Task: estimate the HSE06-D3(BJ)//r2SCAN+rVV10 result for trimethoxy(phenyl)silane adsorbed on NH₂/NH-terminated amorphous Si₃N₄ (4.3 NH₂/nm², 4.3 NH/nm²) (1.16 nm² periodic slab model) (remark: not checked against measurements; one patch of a glass that a learned potential made; the reference surface relaxed to a lower form; the slab has a lower form).
Answer: energy of molecular adsorption, with negative values meaning bound -1.11 eV

Task: estimate the HSE06-D3(BJ)//r2SCAN+rVV10 result for Mo(CO)6 adsorbed on a full inhibitor layer of bis(dimethylamino)dimethylsilane (bound by SiMe2(NMe2)2 + H* → SiC4H12N* + C2H7N; 2.1 per nm²), less one molecule per cell, on a-SiO₂ with a surface OH coverage of 4.1 per nm² (1.45 nm² periodic slab model) (remark: not checked against measurements; one patch of a glass that a learned potential made; the reference layer relaxed to a lower form; the slab has a lower form).
Answer: energy of molecular adsorption, with negative values meaning bound -0.69 eV

Q: What does ωB97M-V//r2SCAN+rVV10 give for methoxo(methyl)bis(methylcyclopentadienyl)hafnium adsorbed on a full inhibitor layer of acetylacetone (enol) (bound by Hacac + OH* → C5H7O2* + H2O; 3.3 per nm²), less one molecule per cell, on a-HfO₂ with a surface OH coverage of 6.7 per nm² (1.19 nm² periodic slab model) (remark: not checked against measurements; one patch of a glass that a learned potential made)?
A: The energy of molecular adsorption, with negative values meaning bound is -0.98 eV.

Q: What does RPBE//r2SCAN+rVV10 give for H2O adsorbed on a full inhibitor layer of acetic acid (bound by AcOH → C2H3O2* + ½ H2; 7.6 per nm²) on bare Ru(0001) slab (1.57 nm² periodic slab model) (remark: r2SCAN+rVV10 missed its lab check on layers' densities and losses; includes a rearrangement of the surface)?
A: The energy of molecular adsorption, with negative values meaning bound is 0.76 eV.

Q: What does r2SCAN+rVV10 give for tetrakis(dimethylamido)hafnium adsorbed on a full inhibitor layer of pivalic acid (bound by tBuCOOH → C5H9O2* + ½ H2; 3.4 per nm²), less one molecule per cell, on bare Cu(111) slab (1.48 nm² periodic slab model) (remark: not checked against measurements; the inhibitors move aside, over an unknown barrier)?
A: The energy of molecular adsorption, with negative values meaning bound is -1.83 eV.

Q: What does rev-vdW-DF2//r2SCAN+rVV10 give for MoO2Cl2 adsorbed on a full inhibitor layer of pivalic acid (bound by tBuCOOH → C5H9O2* + ½ H2; 3.9 per nm²), less one molecule per cell, on bare TiN(100) surface (1.78 nm² periodic slab model) (remark: not checked against measurements; it binds more strongly between the inhibitors; the adsorbed precursor is ionized, so this holds only at about one per cell)?
A: The energy of molecular adsorption, with negative values meaning bound is -0.60 eV.

Task: estimate the optB88-vdW//r2SCAN+rVV10 result for acetone adsorbed on bare W(110) slab (1.13 nm² periodic slab model) (remark: not checked against measurements; the adsorbed molecule has a nearly broken bond).
Answer: energy of molecular adsorption, with negative values meaning bound -1.93 eV

Q: What does optB88-vdW//r2SCAN+rVV10 give for bis(ethylcyclopentadienyl)ruthenium adsorbed on a full inhibitor layer of ethanol (bound by EtOH + OH* → C2H5O* + H2O; 4.1 per nm²), less one molecule per cell, on a-TiO₂ with a surface OH coverage of 4.1 per nm² (1.46 nm² periodic slab model) (remark: not checked against measurements; one patch of a glass that a learned potential made)?
A: The energy of molecular adsorption, with negative values meaning bound is -1.01 eV.

Task: estimate the HSE06-D3(BJ)//r2SCAN+rVV10 result for H2 adsorbed on amorphous Al₂O₃ surface with 7.2 OH groups per nm² after tetrakis(dimethylamido)molybdenum reacts with O-H* to form O-Mo(NMe2)3* and release dimethylamine (1.11 nm² periodic slab model) (remark: not checked against measurements; a structure isn't fully relaxed; its electronic state is in doubt; one patch of a glass that a learned potential made; the precursor's own reaction is doubtful; the slab has a lower form).
Answer: energy of molecular adsorption, with negative values meaning bound -0.10 eV